Calculated properties

With hybrid DFT (HSE06), we obtain for rhombohedral HfFe2CaO6 (R3) (remark: not the ground state) a volume of 11.6 Å³/atom. With DFT (r2SCAN), we obtain for tetragonal Ga3CuP2S2 (P-4m2) (lattice parameters set to CuIn3P2S2 values) (remark: doubtful: the gap is so narrow that the bands may be crossed or inverted) a computed band gap of 0.02 eV. With r²SCAN+SOC, we obtain for monoclinic CuMgKSe2 (P2/c) a volume of 26.4 Å³/atom. With Stillinger-Weber (force field), we obtain for orthorhombic Zn5S2Se3 (Imm2) (uniaxial strain ε = +1.2% along [010]) an energy relative to the unstrained cell of 0.796 meV/atom and a uniaxial stress, positive in tension of 0.998 GPa. Calculations on orthorhombic HfSi3CGe3 (Pmm2) with DFT (PBEsol) (remark: without LO-TO splitting) yield a highest zone-center phonon frequency of 697 cm-1. Calculations on hexagonal Tl3PO4 (P63) with DFT (PBEsol) yield a volume of 19.5 Å³/atom. Calculations on tetragonal Na2HOCl (P4mm) with optB88-vdW yield a lowest optical phonon at the zone centre (negative if imaginary) of 86.25 cm⁻¹. Calculations on monoclinic ThLi2Rb2O4 (C2/m) (+0.75% equibiaxial strain in (010)) with DSH yield a computed band gap of 6.82 eV. With MEAM (force field), we obtain for orthorhombic Fe2Mn (Cmcm) (+2.4% equibiaxial strain in (100)) (remark: without LO-TO splitting) a highest zone-center phonon frequency of 226 cm-1. With hybrid DFT (HSE06), we obtain for tetragonal ZnAg2GeTe4 (I-4) a volume of 30.8 Å³/atom. Calculations on triclinic GaAlIn2S6 (P1) with DFT (r2SCAN) yield a mean electron effective mass of 0.28 m_e. Calculations on monoclinic Hg3CdSSeTe2 (Cm) with DFT (r2SCAN) yield a density of 7.150 g/cm³, a mean distance to the nearest neighbour of 2.653 Å, a lattice constant a of 8.942 Å, a lattice constant b of 8.933 Å, a lattice constant c of 7.709 Å and a β of the conventional cell of 125.4 °. With DFT (r2SCAN), we obtain for tetragonal PtRh2Nb (P4/mmm) a volume of 14.8 Å³/atom. With DFT (PBEsol), we obtain for rhombohedral SnLa2Se (R-3m) a resistivity times mean free path, ρλ (mean over directions) of 43.90 10⁻¹⁶ Ω m², a resistivity times mean free path, ρλ (in the basal plane) of 36.02 10⁻¹⁶ Ω m², a resistivity times mean free path, ρλ (along c) of 77.98 10⁻¹⁶ Ω m², a Poisson's ratio (Hill average) of 0.317, a longitudinal speed of sound in a polycrystal of 3.780 km/s and a transverse speed of sound in a polycrystal of 1.958 km/s. Calculations on LaSeO3F (P21/m) with BEEF-vdW yield a volume of 20.2 Å³/atom. Calculations on W4S3Se5 (P3m1) (+1.2% biaxial strain in the (0001) plane) with M08-SO yield a computed band gap of 2.88 eV. With r²SCAN+D4, we obtain for tetragonal Cu2SrO2 (I41/amd) (uniaxial strain ε = +0.8% along [110]) (remark: without LO-TO splitting) a highest zone-center phonon frequency of 614 cm-1. With hybrid DFT (HSE06), we obtain for In3GaPAs3 (Amm2) (remark: without LO-TO splitting) a highest zone-center phonon frequency of 304 cm-1. With DFT (PBEsol), we obtain for rhombohedral Zn3Cd4S7 (R3m) a formation energy of -0.69 eV/atom. Calculations on rhombohedral CrGeSTe (R-3m) with DFT (PBEsol) yield a formation energy of -0.10 eV/atom. With HISS+SOC, we obtain for trigonal PbCaSeO6 (P312) (remark: doubtful) a hole mass (harmonic mean over directions) of 5.316 m_e. With hybrid DFT (HSE06), we obtain for KRbMg2Bi2 (P4mm) a highest zone-centre vibration of the computed cell of 250.3 cm⁻¹ and an energy of mixing from RbMgBi and KMgBi in the P4/nmm structure of 2.052 meV/atom. With PET-OMat-S (machine-learned potential), we obtain for tetragonal Zr4GeSi (I422) a formation energy of -0.76 eV/atom. Calculations on orthorhombic AlGa3NAs3 (Pmm2) with GW (G0W0 from HSE06) yield a computed smallest direct gap of 1.091 eV. With MACE-MPA-0 (machine-learned potential), we obtain for monoclinic Bi4CdZnSr4 (Cm) a volume of 34.8 Å³/atom. Calculations on monoclinic CdZn3O2S2 (C2) with OFR2 yield a volume of 16.2 Å³/atom. Calculations on rock-salt TaC (Fm-3m) (uniaxial strain ε = +4.5% along [110]) with r²SCAN+SOC (remark: doubtful) yield an energy relative to the unstrained cell of 31.39 meV/atom. Calculations on rhombohedral ZnHg2BeTe4 (R3m) with hybrid DFT (HSE06) yield a computed band gap of 0.84 eV. With PET-MAD-S 1.6 (machine-learned potential), we obtain for tetragonal Cu4Ru (I4/mmm) (remark: without LO-TO splitting) a highest zone-center phonon frequency of 239 cm-1. Calculations on MgCdB4 (Pmmm) with RPA@r²SCAN yield an energy of mixing from MgB2 and CdB2 in the P6/mmm structure of 14.69 meV/atom. With PET-OMat-S (machine-learned potential), we obtain for rhombohedral Al2InScN4 (R3m) (+0.5% equibiaxial strain in (0001)) a volume of 10.4 Å³/atom. With DFT (r2SCAN), we obtain for orthorhombic Sn2CaSe3 (Immm) a mean electron effective mass of 0.18 m_e.